Simulation summary

When a •As≡Ga2Al dangling bond with an added F, near the Al2O3/GaAs(001) interface with As termination (1.0 Å into GaAs from its As-terminated (001) underside, which forms interface 2 with Al2O3) is calculated with HISS (remark: one site in one model; a lower structure may be missing; the passivant doesn't stay bonded at the defect; includes a wider rearrangement of the stack; the defect moves or rebonds away from this site; the same calculation in HSE06 missed its lab check), the -1/-2 trap level above the GaAs valence band edge is 1.09 eV.
When H interstitial near the interface between HfO2 and Ga-terminated GaAs(001) (2.5 Å into the GaAs from interface 2, the lower cation-terminated (001) face of GaAs against HfO2, bonded to 1 As at charge +1, bonded to 1 Ga at charge -1) is calculated with HISS (remark: one site in one model; a metastable level in HSE06; the same calculation in HSE06 missed its lab check), the +1/0 trap level above the GaAs valence band edge is 1.33 eV.